Simulation summary

Task: estimate the DFT-r2SCAN result for TbFe2Al (P-3m1).
Answer: density 7.34 g/cm³, energy above competing phases 67 meV/atom and states at Fermi level 0.60 per eV per atom